Computed values

Within rev-vdW-DF2, H2 adsorbed at the Ni-terminated (100) face of δ-Ni2Si, with axes b < a < c (remark: this method missed its lab check) is found to have an adsorbate binding energy (negative = attractive) of -0.58 eV. a free pair of neutral titanium and lanthanum atoms (zero of energy at infinitely separated atoms, lowest electronic state obtained) was studied in scalar-relativistic ωB97M-V (remark: not checked against measurements), where its interaction potential at an internuclear distance of 1.3 Å equals 44.35 eV, its interaction potential at an internuclear distance of 1.4 Å equals 28.50 eV, its interaction potential at an internuclear distance of 1.5 Å equals 17.98 eV, its interaction potential at an internuclear distance of 1.6 Å equals 10.74 eV, its interaction potential at an internuclear distance of 1.8 Å equals 2.839 eV and its interaction potential at an internuclear distance of 2 Å equals -0.099 eV. wurtzite AlN with Sc on 50% of the cation sites, with the dopants filling adjacent basal planes in turn (stress-free, Al24Sc24N48 cell, single domain) was studied in r2SCAN+rVV10, where its clamped-ion e33 equals -0.60 C/m², its e33 (internal-strain contribution) equals 2.34 C/m² and its clamped-ion component C33 of the elastic tensor equals 332 GPa. interstitial H2 in amorphous In-Zn-O (In:Zn = 5:1) (void-adjacent site average) was studied in HSE06 (relaxed in HSE06) (remark: a learned potential made the glass; not checked against measurements), where its lowest single-hop Ea (H2 → metal–H + OH, q = 0) equals 0.71 eV and its smallest site-to-site hopping barrier of H2 (one hop, charge 0) equals 0.85 eV. a free pair of neutral germanium and mercury atoms (energy: CM frame, scattering: classical, potential: repulsive part, state: lowest found) was studied in scalar-relativistic PBE0 (remark: not checked against measurements), where its σMT(E = 100 eV) equals 4.85 Å², its σMT(E = 300 eV) equals 3.17 Å², its σMT(E = 1000 eV) equals 1.79 Å² and its σMT(E = 3000 eV) equals 0.987 Å². Substitutional F on the O site complexed with substitutional N on the O site (FO–NO) in bixbyite Y2O3 (charge 0, C1 symmetry, atom: the defect's N, with 4 Y as neighbours) was studied in r²SCAN, where its single-atom spring constant k_max along the stiffest direction with all other atoms clamped equals 18.3 eV/Å², its on-site force constant along the intermediate principal axis (all other atoms fixed) equals 11.7 eV/Å² and its on-site IFC (softest axis, other atoms fixed) equals 11.2 eV/Å². Within r2SCAN+rVV10//PBE0-D3(BJ), the gas-phase reaction Al(N(CH3)2)2(EtCp) → Al(cyclo[C(CH2CH2)CHCHCHCH])(N(CH3)2) + HN(CH3)2 (remark: not checked against measurements) is found to have a reaction enthalpy ΔrH at T = 298 K of 141.9 kJ mol⁻¹. An O atom (bonded to 4 In; 3.82 Å from the defect) at interstitial H (charge +1; as a hydroxyl; nearest metals In at 2.6 Å, Zn at 2.6 Å, In at 2.7 Å, In at 3.1 Å and In at 3.2 Å) in a-In-Zn-O (cation ratio In:Zn = 2:1) was studied in r²SCAN (remark: such values missed their lab check; a learned potential made the glass; includes a lasting rearrangement of the glass; the sign means little, as η is near 1), where its C_Q (e²qQ/h) of ¹⁷O equals -2.09 MHz and its asymmetry ηQ of the quadrupole coupling tensor equals 0.92. Mo(s) formation from MoO2Br2(g) and 3 H2(g) with 2 HBr(g) and 2 H2O(g) as by-products was studied in CCSD(T) with measured sublimation enthalpies, where its ΔH_298K for the reaction equals -0.51 eV. Within PBEsol on rescaled r2SCAN geometries, O interstitial migration in RuSi [Pm-3m, cubic] (remark: not checked against measurements; reaching this path from the most stable site may cost more) is found to have a migration barrier for 3D diffusion without ZPE correction of 0.45 eV and an activation energy for three-dimensional migration including r2SCAN zero-point energy of 0.43 eV. A Zn atom (bonded to 4 O; 3.80 Å from the defect) at an O vacancy holding one H (charge -1; as H on metal; the missing O was bonded to 1 Ga and 2 Zn; nearest metals Ga at 1.9 Å, Zn at 2.0 Å, Zn at 2.5 Å, Zn at 3.5 Å and Zn at 3.6 Å) in amorphous phase of In-Ga-Zn-O with 1:1:4 cation stoichiometry was studied in HSE06 on r2SCAN geometries (remark: such values missed their lab check; a learned potential made the glass; metals trap two of the electrons, and in HSE06 such forms are almost never as stable as charge +1; includes a lasting rearrangement of the glass), where its electric quadrupole interaction constant C_Q(⁶⁷Zn) equals -23.4 MHz. Within harmonic transition-state theory on optB88-vdW//rev-vdW-DF2, the reaction SiCH3* → CH3* + Si* on Si-terminated TiSi(210) (axes b < c < a) (remark: the same calculation in rev-vdW-DF2 missed its lab check on barriers) is found to have a 200 °C forward rate constant, log10(k/s⁻¹) of 3.9, a 300 °C forward rate constant, log10(k/s⁻¹) of 5.6, a 400 °C forward rate constant, log10(k/s⁻¹) of 6.8 and a log10 of the reverse rate coefficient in s⁻¹ per surface site at 300 °C, for unit coverages of the reacting species of 8.3. GaN(0001) with three F for every four top Ga atoms and adsorbed AlCl3 (0.95 intact molecules per nm²) was studied in RPBE-D3//r2SCAN+rVV10 (remark: not checked against measurements; partly dissociated, with a bond stretched by over 18%; the slab has an unscreened polarization field; counts from the monomer, though the vapour can be largely dimers; at best metastable, as a reacted form is lower in r2SCAN+rVV10; a bond of the surface opens), where its electronic adsorption energy ΔE_ads, exothermic negative equals -2.80 eV. Within PBEsol, wurtzite-structure Al0.83Sc0.17N with 4.17% of its cation sites occupied by In (no applied stress, one SQS realization with cell contents Al38Sc8In2N48) (remark: the same calculation in r2SCAN+rVV10 missed its lab check) is found to have an ε∞,⊥ of 5.10 and an ε∞ parallel to c of 5.35. Within PBE0-D3(BJ)//ωB97X-D3(BJ), the gas-phase dissociative ionization e⁻ + InH3(SMe2) → InH3 + Me2S⁺ + 2 e⁻ (remark: not checked against measurements) is found to have a thermodynamic threshold energy at 0 K of 9.12 eV. Within r2SCAN+rVV10//rev-vdW-DF2, the reaction Al(N(CH3)2)2* → Al(N(CH3)2)* + N(CH3)2* on Al-terminated θ-CuAl2(001) precovered with 13.7 O per nm² (1.46 nm² of surface per periodic cell) (remark: the same calculation in rev-vdW-DF2 missed its lab check on clean surfaces' barriers; the surface itself rearranges; the layer rearranges into a lower form than its reference; the layer has a lower arrangement that the search missed; the saddle has no imaginary mode on a rigid slab; may include a further rebuilding of the surface) is found to have a reverse barrier referenced to the products adsorbed separately of 0.60 eV. the aqueous oxidation of the Ge-H bond of Ge(SiH3)2(OH)-H (a cluster model of SiGe) by HO2⁻ (3 further explicit waters, etchant at 1 mol/L, multistep oxidation) was studied in LC-ωPBE-D3(BJ)/SMD//B3LYP-D4 (remark: this method missed its lab check; ωB97M-V's barriers for Ge and SiGe are far above those from measured etch rates), where its Gibbs free energy barrier at 25 °C (largest rise from the reactants or any preceding minimum) equals 142.4 kJ mol⁻¹ and its log10 of the reaction rate per bond in 1/s from the Eyring equation at 25 °C with 1 M etchant equals -12.2. an additional strontium atom in the amorphous InGaZnO4 matrix (in charge state +2, mean value across supercells) was studied in r²SCAN (remark: a learned potential made the glass), where its Bader atomic charge of Sr at the migration starting point equals 1.63 e, its net magnetic moment (spin) before the hop equals 0 μ_B, its nearest-neighbour distance of Sr in the initial state of migration equals 2.39 Å and its distortion energy of the amorphous matrix in the initial state of migration equals 2.66 eV. cleavage of the NbI4–I bond in gas-phase NbI5 was studied in r2SCAN-D4//ωB97X-D3(BJ) (remark: not checked against measurements), where its bond cleavage energy at 0 K equals 1.46 eV. The O vacancy (VO) in bromellite (BeO) (lowest-energy structure taken separately for each charge) was studied in r²SCAN (remark: not checked against measurements), where its lowest principal value of the elastic dipole tensor for q = +2, EF = E_VBM (positive = expansive) equals 4.7 eV, its intermediate principal double-force moment of the defect (elastic dipole, positive = expansive), charge +2, Fermi level at the top of the valence band equals 4.7 eV and its largest principal elastic dipole component, q = +2, Fermi level referenced to and set at the VBM (positive sign for lattice dilation) equals 14.2 eV. a-InGaZnO (In:Ga:Zn = 1:4:1) with one O atom replaced by F (O site, original bond lengths 1.91 Å (Ga), 1.92 Å (Zn), 2.44 Å (In)) was studied in r²SCAN (remark: a learned potential made the glass; not checked against measurements; one site in one model), where its reaction energy for filling the oxygen vacancy with ½F2 (charge state 0 → +1, Fermi level at the CBM, negative if favorable) equals -4.97 eV and its reaction energy for filling the oxygen vacancy with ½F2 (charge state +2 → +1, Fermi level at the CBM, negative if favorable) equals -4.34 eV. An inhibitor layer of butanethiol (bound by BuSH + OH* → C4H9S* + H2O) on amorphous SiO2 with 4.1 OH per nm² (1.45 nm² cell) was studied in optB88-vdW//r2SCAN+rVV10 (remark: r2SCAN+rVV10 missed its lab check on layers' densities and losses; one patch of a glass that a learned potential made; the slab has a lower form; this layer may not form), where its reaction energy per newly adsorbed molecule as the surface density rises from 0 to 0.7 molecules/nm² equals 0.06 eV, its reaction energy per newly adsorbed molecule as the surface density rises from 0.7 to 1.4 molecules/nm² equals 0.22 eV, its reaction energy per newly adsorbed molecule as the surface density rises from 1.4 to 2.1 molecules/nm² equals 0.01 eV and its reaction energy per newly adsorbed molecule as the surface density rises from 2.1 to 2.8 molecules/nm² equals 0.09 eV. Within PBEsol on rescaled r2SCAN geometries, a suspended (110)-oriented film, 0.67 nm in thickness, of W [Im-3m, cubic] (3 atomic layers thick, top surface covered by an ordered oxygen overlayer at 7 atoms nm⁻²) is found to have an electronic density of states D(EF) per atom of the conducting material of 0.791 states/(eV atom). Within r²SCAN, the F vacancy (VF) in CaF2 [Fm-3m, cubic] (lowest-energy structure taken separately for each charge) (remark: not checked against measurements) is found to have a relaxation volume for q = +1, EF at the VBM of 0.6 Å³, a V_rel (q = +1, EF = CBM) of 11.3 Å³, a dE_f/dε_∥ ((001) biaxial strain, tension positive, charge state +1, EF = E_VBM) of -5 meV/% and a strain derivative of the defect formation energy under uniaxial tension along [110], charge state +1, Fermi level at the VBM of -1 meV/%. Substitutional F on the O site complexed with substitutional Li on the Zn site (FO–LiZn) in ZnO (charge 0, atom: F with 3 Zn at 2.11 to 2.14 Å and 1 Li at 2.12 Å, part of the defect) was studied in PBEsol ΔSCF on r2SCAN geometries (remark: such values missed their lab check, which had only other elements), where its F 1s XPS chemical shift vs. F on the O site (q = +1) equals -0.47 eV. Fluorine interstitial at an ⟨a⟩ edge dislocation with {10-10} glide plane in Ru [P6_3/mmc, hexagonal] (b = 1/3⟨11-20⟩, ξ ∥ [0001], gliding on (1-100), periodic images of the defect 8.5 Å apart along the line) was studied in PBEsol, where its distance between F and its closest neighboring atom in the bulk equals 1.92 Å and its Löwdin partial charge of F in bulk material equals -0.33 e. Within RPBE ΔSCF on r2SCAN+rVV10 geometries, a C atom (in CH3; bonded to 3 H, and to 3 Co of the surface; one of 2 alike) of reacted AlMe3 (split into CH3Al (on Co) and 2 × CH3 (on Co)) on pristine Co(0001) (adsorption density 1.19 nm⁻²) (remark: its lab check passed, but had no case like this; other products may be lower) is found to have a C 1s core-level binding energy relative to EF (calibrated against one experimental peak) of 283.96 eV. A Zn atom (bonded to 4 O; 3.91 Å from the defect) at an O vacancy (charge 0; the missing O was bonded to 2 Ga and 1 Zn; nearest metals Ga at 1.6 Å, Ga at 1.6 Å, Zn at 2.9 Å, Zn at 3.4 Å and Zn at 3.4 Å) in a-Ga-Zn-O (cation ratio Ga:Zn = 1:2) was studied in LAK on r2SCAN geometries (remark: such values missed their lab check; a learned potential made the glass; includes a lasting rearrangement of the glass), where its electric quadrupole interaction constant C_Q(⁶⁷Zn) equals -20.4 MHz. An O atom (bonded to 1 In and 2 Ga; 2.88 Å from the defect) at an O vacancy holding two H (charge +2; as one H on metal and a hydroxyl; the missing O was bonded to 2 In and 1 Ga; nearest metals Ga at 1.8 Å, In at 2.3 Å, In at 2.4 Å, Ga at 3.2 Å and In at 3.4 Å) in reduced-density amorphous InGaZnO4 (ρ = 5.24 g cm⁻³) was studied in r²SCAN (remark: not checked against measurements; a learned potential made the glass; without the cell's charged background, about 0.2 eV higher per unit of positive charge; with the core hole its sign may differ), where its initial-state oxygen 1s core-electron binding energy minus its mean value in the film without defects equals 0.52 eV and its O 1s BE shift (initial state only, same atom, defective minus pristine) equals 0.42 eV. An O atom (neighbours Ga at 1.88 Å (which has 5 O), Zn at 1.99 Å (4 O), In at 2.09 Å (5 O)) in amorphous phase of In-Ga-Zn-O with 2:1:2 cation stoichiometry (pristine, quenched model 1, 1 eV broadening, energies calibrated against the measured ZnO peak) was studied in r2SCAN with half a core hole (remark: not checked against measurements; a learned potential made the glass), where its X-ray absorption cross-section σ at O K-edge peak 1 of 2 equals 1.05 Mb and its cross section at the 2nd of 2 maxima in the O K-edge NEXAFS equals 0.74 Mb. Within ωB97M-V//ωB97X-D3(BJ), the gas-phase dissociative ionization e⁻ + SeEtCl → SeCl + C2H5⁺ + 2 e⁻ (remark: not checked against measurements) is found to have a thermodynamic threshold energy at 0 K of 10.56 eV. Within r2SCAN+rVV10, H2O adsorbed on a full inhibitor layer of acetylacetone (enol) (bound by Hacac + OH* → C5H7O2* + H2O; 3.3 per nm²) on amorphous HfO2 with 6.7 OH/nm² (cell footprint 1.19 nm²) (remark: this method missed its lab check on layers' densities and losses; one patch of a glass that a learned potential made) is found to have a molecular E_ads, negative for exothermic adsorption of -0.92 eV.